Simulation summary

Calculations on V_Se× (site 3 of 3) in orthorhombic W₂SSe₃ (Imm2) (24-atom cell, μ_i = μ_i(pure element)) with r²SCAN (remark: doubtful: it includes the strain energy of another functional's geometry) yield a defect formation energy of 2.89 eV.
Calculations on V_Ru× (5-fold site) in tetragonal LaRu₂Sb₂ (P4/nmm) (30-atom cell, μ_i = μ_i(pure element)) with r²SCAN yield a defect formation energy of 0.13 eV.
With PBEsol+D3(BJ), we obtain for Cuᵢ× in rhombohedral LaHCl₂ (R3m) (28-atom cell, μ_i = μ_i(pure element)) (remark: doubtful: it includes the strain energy of another functional's geometry) a defect formation energy of 2.99 eV.
With MACE-MPA-0 (machine-learned potential), we obtain for V_Si× (site 3 of 7) in orthorhombic Si₁₁C (Pmm2) (supercell size: 48 atoms, chemical potential limit: Si-rich) (remark: doubtful) a defect formation energy of 1.80 eV.
Calculations on a neutral Ni interstitial in Zr3Ti4NiSi8 (Pm) (32-atom cell, from the pure elements) with PET-OMat-S (machine-learned potential) yield a defect formation energy of -0.23 eV.
With SevenNet-l3i5 (machine-learned potential), we obtain for Liᵢ× in orthorhombic TiPtSi (Pnma) (24-atom cell, μ_i = μ_i(pure element)) a defect formation energy of 3.00 eV.
With r2SCAN+D3(BJ), we obtain for Sc_Ru× in tetragonal Sc₅RuPd₄ (P4/mmm) (40-atom cell, μ_i = μ_i(pure element)) (remark: doubtful: it includes the strain energy of another functional's geometry) a defect formation energy of 2.38 eV.
With PET-OMat-S (machine-learned potential), we obtain for a neutral In vacancy (site 1 of 2) in CsKIn2I4 (P2/m) (32-atom cell, from the pure elements) a defect formation energy of 0.36 eV.
Calculations on a neutral Cu-on-Zn antisite (next to 4 Ir and 8 Zn) in Ir2CuZn5 (I4/mmm) (32-atom cell, from the pure elements) with vdW-DF-C09 (remark: doubtful: it includes the strain energy of another functional's geometry) yield a defect formation energy of 0.06 eV.
With PBEsol, we obtain for a neutral Ni-on-S antisite (next to 1 Co, 1 Cu and 2 Ni) in CuCoNiS4 (Imma) (28-atom cell, from the pure elements) a defect formation energy of 2.28 eV.
With MS-B86bl, we obtain for a neutral Te vacancy in Pb2CdSeTe2 (P-3m1) (24-atom cell, from the pure elements) (remark: doubtful: it includes the strain energy of another functional's geometry) a defect formation energy of 1.80 eV.
Calculations on a neutral Si vacancy (site 1 of 2) in Cu2Si (P-62m) (27-atom cell, Si-rich) with r2SCAN+D4 yield a defect formation energy of 0.21 eV.